rev-vdW-DF2 run on parallel GaSe bilayer along the AbbA BccB → AbbA CaaC sliding path, ε_biaxial = +4%, registry given bottom first, anions in caps (remark: the same calculation in r2SCAN+rVV10 missed its lab check; sensitive to the choice of valence shells) finished: FK-model width of a shear domain boundary = 3.66 nm